Simulation summary

* Ti₅WC₄Si₂ in No. 156, neutral missing Ti atom (V_Ti) (site 3 of 5), 48-site supercell: r2SCAN average nearest-neighbor outward relaxation at the defect site 0.059 Å, greatest distance moved by any host atom 0.140 Å
* CaIr2Zn4 in I4/mmm, neutral Ir vacancy, 28-atom cell: r2SCAN average nearest-neighbor outward relaxation at the defect site -0.014 Å, greatest distance moved by any host atom 0.051 Å
* NiCoFe₅Mn in No. 71, neutral missing Ni atom (V_Ni), 32-site supercell: r2SCAN average nearest-neighbor outward relaxation at the defect site -0.121 Å, greatest distance moved by any host atom 0.121 Å
* CdMgTe₂ in No. 31, neutral missing Mg atom (V_Mg), 32-site supercell: r2SCAN average nearest-neighbor outward relaxation at the defect site -0.146 Å, greatest distance moved by any host atom 0.204 Å
* CuLaO₃ in No. 167, neutral La on the Cu site (La_Cu), 40-site supercell: r2SCAN average nearest-neighbor outward relaxation at the defect site 0.245 Å, greatest distance moved by any host atom 0.328 Å
* AlGaInN₃ in No. 156, neutral Al on the Ga site (Al_Ga), 24-site supercell: r2SCAN average nearest-neighbor outward relaxation at the defect site -0.050 Å, greatest distance moved by any host atom 0.052 Å
* Zn₂Cu₂Sr₃As₄ in No. 164, neutral Cu on the As site (Cu_As) (3-fold site), 33-site supercell: r2SCAN average nearest-neighbor outward relaxation at the defect site -0.017 Å, greatest distance moved by any host atom 0.032 Å
* La₄Ba in No. 139, neutral missing La atom (V_La) (next to 4 Ba and 8 La), 25-site supercell: r2SCAN average nearest-neighbor outward relaxation at the defect site -0.017 Å, greatest distance moved by any host atom 0.071 Å